Calculated properties

| Compound | Symmetry | Case | Theory | Calculated lowest direct band-gap energy E_dir [eV] | experiment |
|---|---|---|---|---|---|
| AuBiSn2O6 | Pmm2 | - | PBE+D3(BJ) | 0.757 | - |
| ordered Sn0.5Si0.5O2 | F-43m | - | HSE06@PBE | 4.896 | - |
| Ga3Al3P5As | Pmm2 | +1% uniaxial strain along [100], other dimensions held | HSE06@PBE | 2.246 | - |
| ordered Ge0.25Si0.75O2 | C2 | +1.5% biaxial strain in the (001) plane | HSE06@PBE | 6.355 | - |
| cubic cadmium selenide | F-43m | at 4 GPa | r2SCAN meta-GGA | 1.169 | CdSe (zincblende, F-43m) at ambient pressure: band gap 1.7 eV (300 K) |
| Hf5SiN8 | R-3m | at 15 GPa | HSE06@PBE | 2.347 | - |
| ordered ZnSe0.5Te0.5 | R3m | +3% uniaxial strain along [0001], other dimensions held | HSE06@PBE | 1.194 | unstrained ZnSe0.5Te0.5 (alloy, F-43m): band gap 2.3 eV |
| ruthenium diselenide | Pnnm | -2.4% uniaxial strain along [010] | GW (G₀W₀@PBE) | 1.195 | - |